Q: What does DD-PBE0 on HSE06 geometries give for W on Al's site in wurtzite AlN (P63mc) (charge +2, spin 1/2, about Cs symmetry, nucleus: W with 4 N at 1.90 to 1.96 Å, part of the defect and with the most spin) (remark: transition-metal guests' couplings missed their lab check; much of the isotropic part may be the PAW potential's error; the PAW potential made test molecules' isotropic parts too large; the orbital term is left out, and may be large; the isotropic part lacks core polarization)?
A: The A_iso(¹⁸³W) is -153 MHz.